Computed values

At the DFT (r2SCAN) level, a P interstitial defect in Zr₃PbO [Cmcm] (remark: with one O atom pushed out of its site) shows a volume that one added P atom takes up of 22.8 Å³.

At the DFT (r2SCAN) level, MoSi2-type Zr2Pd [I4/mmm] shows a net magnetic moment of 0.00 μB/atom.

At the DFT (r2SCAN) level, Ta₅Ga₂C₃(011̄2) [R3̄m] (remark: on (01−12), O next to Ta, H to Ga and Ta) shows a barrier to splitting adsorbed H2O in r2SCAN of 0.49 eV, an energy of H2O's fragments side by side in r2SCAN of -1.71 eV and a transition-state energy for splitting H2O in r2SCAN of -0.341 eV.

According to DFT (r2SCAN), the (130) surface of Hf2ZrN4 [Cmcm] has a surface energy of 1.76 J/m2.

According to HSE06 (with r2SCAN's spin-orbit coupling added), MgZrN₂ [I4₁/amd] (gap: HSE06, wavelength: 589, thickness: 500) has a calculated band gap with spin-orbit coupling of 1.55 eV and a calculated excess of the least direct gap over the band gap with spin-orbit coupling of 0.00 eV.

At the DFT (r2SCAN) level, ScZr₂Ga₂(211) [P4/mbm] shows a surface energy of 1.73 J/m2.

At the hybrid DFT (HSE06) level, CaAl₂S₄ (calcium thioaluminate) [Fddd] shows a formation energy of -1.57 eV/atom.

At the DFT (LDA) level, a Be interstitial defect in A15 Nb₃Si shows a binding energy of one added Be atom of -1.96 eV, a volume that one added Be atom takes up of 12.1 Å³ and a change of the cell's net moment with one Be atom added of 0.00 μB.